Computed values

Q: What does PBE0-D3(BJ)//ωB97X-D3(BJ) give for the gas-phase dissociative ionization e⁻ + Ti(OEt)4 → Ti(OEt)3⁺ + OEt + 2 e⁻ (remark: not checked against measurements; a structure keeps a stray imaginary mode)?
A: The thermochemical threshold energy at 0 K is 10.28 eV.

Q: What does r2SCAN-D4//ωB97X-D3(BJ) give for dissociative electron attachment to gas-phase AlH(NH2)2 yielding H⁻ and Al(NH2)2 (remark: not checked against measurements)?
A: The thermochemical threshold energy at 0 K is 2.87 eV.

Task: estimate the B2GP-PLYP-D3(BJ)//ωB97X-D3(BJ) result for the gas-phase DEA reaction TeHBr + e⁻ → TeH⁻ + Br (remark: not checked against measurements).
Answer: thermochemical threshold energy at 0 K 0.05 eV

Q: What does CCSD(T)//ωB97X-D3(BJ) give for the gas-phase dissociative ionization e⁻ + NbO(OMe) → Nb(OMe) + O⁺ + 2 e⁻ (remark: not checked against measurements; a large triples correction)?
A: The thermochemical threshold energy at 0 K is 21.16 eV.

Q: What does CCSD(T)//ωB97X-D3(BJ) give for the gas-phase ion-pair formation e⁻ + MoHCl2 → MoCl2⁺ + H⁻ + e⁻ (remark: not checked against measurements)?
A: The thermochemical threshold energy at 0 K is 10.36 eV.

Task: estimate the CCSD(T)//ωB97X-D3(BJ) result for e + XeF → Xe+ + F- + e (ion-pair production, gas phase) (remark: not checked against measurements).
Answer: thermochemical threshold energy at 0 K 8.72 eV

Q: What does ωB97M-V//ωB97X-D3(BJ) give for e + BOCl → Cl + BO+ + 2e (dissociative ionization, gas phase) (remark: not checked against measurements)?
A: The thermochemical threshold energy at 0 K is 18.23 eV.

Task: estimate the PBE0-D3(BJ)//ωB97X-D3(BJ) result for dissociative electron attachment to gas-phase CrOCl4 yielding Cl⁻ and CrOCl3 (remark: not checked against measurements).
Answer: thermochemical threshold energy at 0 K -2.82 eV

Task: estimate the r2SCAN-D4//ωB97X-D3(BJ) result for the gas-phase dissociative ionization e⁻ + TiF2(NMe2)2 → TiF(NMe2)2 + F⁺ + 2 e⁻ (remark: not checked against measurements).
Answer: thermochemical threshold energy at 0 K 23.81 eV

Q: What does r2SCAN-D4//ωB97X-D3(BJ) give for the gas-phase dissociative ionization e⁻ + Ta(NtBu)(OH)2 → Ta(NtBu)(OH)⁺ + OH + 2 e⁻ (remark: not checked against measurements)?
A: The thermochemical threshold energy at 0 K is 12.00 eV.

Task: estimate the r2SCAN-D4//ωB97X-D3(BJ) result for the gas-phase ion-pair formation e⁻ + HfCl2(NMe2) → HfCl(NMe2)⁺ + Cl⁻ + e⁻ (remark: not checked against measurements).
Answer: thermochemical threshold energy at 0 K 8.26 eV

Q: What does PBE0-D3(BJ)//ωB97X-D3(BJ) give for the gas-phase electron-impact dissociative ionization Ta(NH2) + e⁻ → Ta⁺ + NH2 + 2e⁻ (remark: not checked against measurements; an atom's spin-orbit lowering may be too small)?
A: The thermochemical threshold energy at 0 K is 11.38 eV.

Task: estimate the ωB97M-V//ωB97X-D3(BJ) result for the gas-phase dissociative ionization e⁻ + Zr(MeCp)Me → Zr(MeCp)⁺ + CH3 + 2 e⁻ (remark: not checked against measurements).
Answer: thermochemical threshold energy at 0 K 8.38 eV

Task: estimate the PBE0-D3(BJ)//ωB97X-D3(BJ) result for the gas-phase dissociative ionization e⁻ + GeH2(thf) → GeH2⁺ (as loosely held pieces) + THF + 2 e⁻ (thf: tetrahydrofuran) (remark: not checked against measurements).
Answer: thermochemical threshold energy at 0 K 9.57 eV

Q: What does PBE0-D3(BJ)//ωB97X-D3(BJ) give for the gas-phase dissociative electron attachment e⁻ + GeCl2(NEtMe) → GeCl2 + NEtMe⁻ (remark: not checked against measurements)?
A: The thermochemical threshold energy at 0 K is 0.74 eV.

Task: estimate the ωB97M-V//ωB97X-D3(BJ) result for the gas-phase dissociative electron attachment e⁻ + BCl(NEtMe) → BCl⁻ + NEtMe (remark: not checked against measurements).
Answer: thermochemical threshold energy at 0 K 3.65 eV

Q: What does r2SCAN-D4//ωB97X-D3(BJ) give for the gas-phase ion-pair formation e⁻ + PtF3 → PtF2⁺ + F⁻ + e⁻ (remark: not checked against measurements)?
A: The thermochemical threshold energy at 0 K is 10.53 eV.

Task: estimate the B2GP-PLYP-D3(BJ)//ωB97X-D3(BJ) result for the gas-phase dissociative ionization e⁻ + SeH(iPr) → Se(iPr)⁺ + H + 2 e⁻ (remark: not checked against measurements).
Answer: thermochemical threshold energy at 0 K 11.62 eV

Task: estimate the r2SCAN-D4//ωB97X-D3(BJ) result for dissociative electron attachment to gas-phase IO producing O⁻ and I (remark: not checked against measurements).
Answer: thermochemical threshold energy at 0 K 1.00 eV

Q: What does B2GP-PLYP-D3(BJ)//ωB97X-D3(BJ) give for the gas-phase dissociative ionization e⁻ + TiCpCl3 → TiCl3 + Cp⁺ + 2 e⁻ (remark: not checked against measurements)?
A: The thermochemical threshold energy at 0 K is 11.70 eV.

Task: estimate the r2SCAN-D4//ωB97X-D3(BJ) result for the fragmentation of an isolated ZrF4(AsH3) molecule into ZrF4⁻ and AsH3 upon electron attachment (remark: not checked against measurements).
Answer: thermochemical threshold energy at 0 K -0.30 eV

Q: What does B2GP-PLYP-D3(BJ)//ωB97X-D3(BJ) give for the gas-phase dissociative ionization e⁻ + SbMe2(NHMe) → SbMe2 + NHMe⁺ (rearranged) + 2 e⁻ (remark: not checked against measurements)?
A: The thermochemical threshold energy at 0 K is 8.44 eV.

Q: What does B2GP-PLYP-D3(BJ)//ωB97X-D3(BJ) give for dissociative electron attachment to gas-phase CF3OCH3 yielding H⁻ and CF3OCH2 (parent molecule: methyl trifluoromethyl ether) (remark: not checked against measurements)?
A: The thermochemical threshold energy at 0 K is 3.68 eV.

Task: estimate the B2GP-PLYP-D3(BJ)//ωB97X-D3(BJ) result for the gas-phase ion-pair formation e⁻ + NiCl2(NCMe) → NiCl2⁻ + MeCN⁺ + e⁻ (NCMe: acetonitrile) (remark: not checked against measurements).
Answer: thermochemical threshold energy at 0 K 9.63 eV

Q: What does B2GP-PLYP-D3(BJ)//ωB97X-D3(BJ) give for the gas-phase dissociative ionization e⁻ + SiCl3(NEt2) → SiCl2(NEt2)⁺ + Cl + 2 e⁻ (remark: not checked against measurements)?
A: The thermochemical threshold energy at 0 K is 11.12 eV.

Task: estimate the r2SCAN-D4//ωB97X-D3(BJ) result for the gas-phase dissociative ionization e⁻ + ScMe2 → ScMe + CH3⁺ + 2 e⁻ (remark: not checked against measurements).
Answer: thermochemical threshold energy at 0 K 12.71 eV

Q: What does ωB97M-V//ωB97X-D3(BJ) give for the gas-phase DEA reaction RuI2(CO)2 + e⁻ → RuI(CO)2⁻ + I (remark: not checked against measurements)?
A: The thermochemical threshold energy at 0 K is -0.70 eV.

Task: estimate the ωB97M-V//ωB97X-D3(BJ) result for the gas-phase dissociative ionization e⁻ + Ru(allyl)Cl(CO)3 → Ru(allyl)Cl(CO)2⁺ + CO + 2 e⁻ (remark: not checked against measurements).
Answer: thermochemical threshold energy at 0 K 9.63 eV

Q: What does PBE0-D3(BJ)//ωB97X-D3(BJ) give for the gas-phase dissociative ionization e⁻ + SeH(vinyl) → Se(vinyl) + H⁺ + 2 e⁻ (remark: not checked against measurements)?
A: The thermochemical threshold energy at 0 K is 16.64 eV.

Q: What does PBE0-D3(BJ)//ωB97X-D3(BJ) give for the gas-phase dissociative electron attachment e⁻ + PdMe2 → PdMe + CH3⁻ (remark: not checked against measurements)?
A: The thermochemical threshold energy at 0 K is 2.16 eV.

Q: What does ωB97M-V//ωB97X-D3(BJ) give for the gas-phase dissociative ionization e⁻ + NiCl2(cod) → NiCl(cod) + Cl⁺ + 2 e⁻ (cod: 1,5-cyclooctadiene) (remark: not checked against measurements; the double hybrid and the other functionals disagree)?
A: The thermochemical threshold energy at 0 K is 15.74 eV.

Q: What does B2GP-PLYP-D3(BJ)//ωB97X-D3(BJ) give for the gas-phase dissociative electron attachment e⁻ + GaMe3(OMe2) → GaMe2(OMe2)⁻ (as loosely held pieces) + CH3 (remark: not checked against measurements)?
A: The thermochemical threshold energy at 0 K is 2.62 eV.